DFT results

crystal & space group & system & functional & remark & result & experiment \\
\hline
In6P5As & C2 & (100) surface, 12.5 Å film & HISS & - & calculated smallest direct gap 1.959 eV & - \\
MgHg$_3$Zn$_2$S$_6$ & Cm & - & HSE06 & - & calculated widest gap near the Fermi level 1.811 eV; calculated gap between filled and empty levels 1.811 eV & - \\
MgSnSi$_2$O$_6$ & R3 & - & rev-vdW-DF2 & - & hole mass (harmonic mean over directions) 1.153 m_e & - \\
Hf$_2$MnFeIr$_2$Al$_2$ & P$\bar{4}$m2 & vanadium substitutional on manganese, substituted fraction x = 1/4 & GAM & - & density of states within about 0.4 eV of the Fermi level 0.857 states/eV per atom; spin polarisation near the Fermi level -30.17 %; net spin moment of the cell 18.19 μB; largest spin moment on one atom 3.658 μB & - \\
ZrWTi3C5 & R3m & neutral W-on-Zr antisite, 40-atom cell, from the pure elements & r2SCAN & - & formation energy 1.45 eV & - \\
MgZnSe$_2$ & Pmc2$_1$ & (010) surface plane, d$_{slab}$ = 7.1 Å & PBEsol & - & surface energy 0.43 J/m² & - \\
Sr$_2$Ag$_4$In$_3$Al & P$\bar{4}$m2 & neutral Ag$_\text{i}$, 30-atom simulation cell, with respect to the elemental phases & SevenNet-0 (machine-learned potential) & - & formation energy 0.83 eV & - \\
Sc3InAl3N7 & Cm & neutral Al vacancy (site 3 of 3), 42-atom cell & r2SCAN & doubtful: the moment doesn't fit the electron count, so bands are partly filled on this k-mesh & calculated widest gap near the Fermi level 1.952 eV; calculated gap between filled and empty levels 0.000 eV & - \\
corundum-type In$_2$O$_3$ & R$\bar{3}$c & (0001) surface plane, d$_{slab}$ = 7.3 Å & PBEsol & - & electron affinity 5.17 eV & In2O3 (Ia-3): electron affinity 4.5 eV \\
ω-Ti & - & - & mBEEF & - & density of states within about 0.4 eV of the Fermi level 1.044 states/eV per atom & - \\
InPd$_4$Sb$_3$ & Imm2 & (100) surface plane, d$_{slab}$ = 8.1 Å & r2SCAN & - & calculated band gap 0.00 eV & - \\
BaTlAs & P3m1 & (11$\bar{2}$0) surface plane, d$_{slab}$ = 11.5 Å & optB88-vdW & - & electron affinity 3.14 eV & - \\
BeAl$_2$Te$_4$ & I$\bar{4}$ & neutral V$_\text{Al}$ (site 2 of 2), 35-atom supercell & r2SCAN+D3(BJ) & - & net spin moment of the cell 1 μB; largest spin moment on one atom 0.115 μB & - \\
Fe5Sn & P-3m1 & - & r2SCAN & - & formation energy 0.05 eV per atom & - \\
CsAlSe$_2$ & Ama2 & (110) surface plane, d$_{slab}$ = 13.8 Å & PBEsol & - & ionization potential 5.03 eV & - \\
Rh & R$\bar{3}$m & - & WC & - & density of states within about 0.2 eV of the Fermi level 1.523 states/eV per atom; mean Fermi velocity 4.023 10⁵ m/s & - \\
Tl$_2$ZrCl$_4$Br$_2$ & C2/m & S$_\text{Br}$, substituted fraction x = 1/8 & r2SCAN+rVV10 & - & net spin moment of the cell 1 μB; largest spin moment on one atom 0.594 μB & - \\
β-WB & Cmcm & (100) surface plane, d$_{slab}$ = 4.7 Å & r2SCAN+rVV10 & - & work function 4.71 eV & - \\
H4MnO2Cl2 & C2/m & - & rev-vdW-DF2 & not the ground state & net magnetic moment 0.56 μB per atom & - \\
NaAgCl$_6$ & P$\bar{1}$ & - & rVV10 & - & lattice constant a 4.083 Å; lattice constant b 6.804 Å; lattice constant c 8.148 Å & - \\
CsRbTl$_2$I$_4$ & P2/m & K$_\text{Cs}$, substituted fraction x = 1/4 & r2SCAN & - & lattice constant a 8.929 Å; lattice constant b 5.144 Å; lattice constant c 8.930 Å; mean distance from the doped site to its 6 nearest neighbours 3.597 Å; change in volume per atom -1.669 % & - \\
SnGe$_3$Si$_6$ & Imm2 & neutral O$_\text{i}$, 30-atom supercell & r2SCAN+rVV10 & - & calculated widest gap near the Fermi level 0.308 eV; calculated gap between filled and empty levels 0.308 eV & - \\
CaScSb & I4/mmm & - & r2SCAN & - & density of states within about 0.4 eV of the Fermi level 0.925 states/eV per atom & - \\
B11 TiAu & - & Pt$_\text{Au}$, substituted fraction x = 1/16 & OFR2 & doubtful: it includes the strain energy of another functional's geometry & substitution energy -0.71 eV & - \\